First-principles data

Formula, Symmetry, Case, Functional, Result
tetragonal SrPd2As2, #139, -, revPBE, density of states within about 0.2 eV of the Fermi level 0.417 states/eV per atom
YInN2, P4/mmm, -, PBE, density 6.853 g/cm³; mean distance to the nearest neighbour 2.412 Å; lattice constant a 3.411 Å; lattice constant c 4.825 Å; mean distance from the Y site to its 6 nearest neighbours 2.412 Å
SnO2, Fd-3m, on the lattice of TiO2, LDA, mean distance to the nearest neighbour 1.795 Å; mean distance from the Sn site to its 4 nearest neighbours 1.795 Å
trigonal MgCdS2, #156, -, PBE, lowest optical phonon at the zone centre (negative if imaginary) 64.57 cm⁻¹; mean electronic relative permittivity 4.896; long-wavelength refractive index (mean over directions) 2.213